First-principles data

formula  symmetry  system  functional  remark  base-10 logarithm of the number of vacancies per host atom needed to bind half of the boron atoms at 100 °C  base-10 logarithm of the number of vacancies per host atom needed to bind half of the boron atoms at 400 °C  base-10 logarithm of the number of vacancies per host atom needed to bind half of the boron atoms at 800 °C
AlTi$_{2}$N  P6$_{3}$/mmc, #194  B at a vacancy trap on the N sublattice  RPBE on rescaled r²SCAN geometries  not checked against measurements  -38.0  -21.1  -13.2
ZrN  Fm-3m, #225  B at a vacancy trap on the Zr sublattice  r²SCAN+rVV10 on rescaled r²SCAN geometries  not checked against measurements  -18.9  -10.6  -6.7
WN  Pm-3m  B trapped at a vacancy of W  r²SCAN  not checked against measurements  -13.8  -8.4  -5.9